| crystal | space group | functional | result |
|---|---|---|---|
| Pt5Cd3 | P4/mmm, #123 | r2SCAN meta-GGA | volumetric mass density 16.49 g cm⁻³; ΔE vs. competing phases 16 meV atom⁻¹; crystal binding energy relative to isolated atoms 4.26 eV atom⁻¹; N(EF) 0.64 per eV per atom |
| Sb4OS3Br4 | P1, #1 | r2SCAN meta-GGA | volumetric mass density 4.47 g cm⁻³; ΔE vs. competing phases 24 meV atom⁻¹; crystal binding energy relative to isolated atoms 2.89 eV atom⁻¹ |
| TlHfO(AsO4) | Pna2_1, #33 | r2SCAN meta-GGA | B0 70 GPa |
| Hf2ZrO6 | P42/nmc | HSE06 hybrid DFT | high-frequency dielectric constant 4.56; wavenumber of the lowest optical phonon at the Γ point 28 cm^-1; maximum zone-center phonon frequency with LO-TO splitting 738 cm^-1 |
| NaSb2Te2 | R-3m | r2SCAN+rVV10 | elastic shear modulus 23 GPa; Young's modulus (Y) 57 GPa |
| Hf3Co2CuInSb2 | Imm2, #44 | r2SCAN meta-GGA | volumetric mass density 10.60 g cm⁻³; ΔE vs. competing phases 42 meV atom⁻¹; crystal binding energy relative to isolated atoms 4.94 eV atom⁻¹ |
| Sr2GeO4 | I4/mmm, #139 | r2SCAN meta-GGA | average volume per atom 13.0 Å³ per atom |
| CaHfN2(100) slab | I4_1/amd, #141 | r2SCAN meta-GGA | ionization potential (IP) 3.30 eV |
| CuFeO(PO4) | Pnma | r2SCAN+U | elastic shear modulus 58 GPa; Young's modulus (Y) 153 GPa |
| TlFe(CO3)(TeO3) | P1 | r2SCAN+U+rVV10 | B0 37 GPa |
| Li2BiSbO6 | Pnn2, #34 | r2SCAN meta-GGA | average volume per atom 11.5 Å³ per atom |
| TaSi2P2SeS | Pnma, #62 | r2SCAN meta-GGA | average volume per atom 21.7 Å³ per atom |